First-principles data

crystal  symmetry  functional  remark  magnetic moment per atom [Bohr magnetons per atom]  experimental value
LuZrPd2  P4/nmm  r2SCAN meta-GGA  -  0.0  -
Cd3O2Cl2  P21/c  r2SCAN meta-GGA  -  0.0  -
La5Sn3  I4/mcm  GGA-PBE  -  0.0  -
KFeC3N3  Fm-3m  r²SCAN+rVV10  -  0.0  -
Ni8Th3Y  Fmmm  r2SCAN meta-GGA  -  0.0  -
Pd8Ba3  R3m  BEEF-vdW  -  0.0  -
AlInS2  C2/c  r²SCAN+rVV10  -  0.0  -
TiNF  Pmmn  r²SCAN+D4  -  0.0  -
Cu2LaGe2  I4/mmm  r²SCAN+rVV10  -  0.0  -
Na3TbCl6  P21/c  r²SCAN+rVV10  4f moments left out  0.0  -
SrTh4N5  P4/nmm  r²SCAN+rVV10  -  0.0  -
hexagonal GdCl3  -  r2SCAN meta-GGA  the magnetic order is undecided  1.8  saturation moment per atom = 1.75 μB
RuB2  Pmmn  r²SCAN+rVV10  -  0.0  -
Au2CuCsS2  C2/m  r²SCAN+rVV10  -  0.0  -
GaCuI4  I-4  HSE06+D3  -  0.0  -
KInClF3  Cmcm  r²SCAN+rVV10  -  0.0  -